| crystal | system | theory | remark | change from the bulk in the spacing between cation layers 2 and 3 (counted from the surface, mean of both faces) [%] | change from the bulk in the spacing between cation layers 3 and 4 (counted from the surface, mean of both faces) [%] | change from the bulk in the spacing between cation layers 4 and 5 (counted from the surface, mean of both faces) [%] |
|---|---|---|---|---|---|---|
| t-HfO2 (112) slab in vacuum (P42/nmc, 8 cation layers) | top and bottom surfaces each with 1 HCl added per 36 Å², Miller indices of the 3.6 × 3.6 × 5.2 Å cell | r²SCAN+rVV10 | not checked against measurements; it may have no barrier to the lower form; only metastable | 4.7 | -0.5 | 2.0 |